First-principles data

When O11Zr6 (Pmm2, orthorhombic) is calculated with r²SCAN, the electronic permittivity by r2SCAN is 6.63.
We ran r2SCAN+rVV10 on a (0001)-oriented surface of C3Nb4Sb2 (P-3m1, trigonal) and found that its surface energy is 0.20 J/m².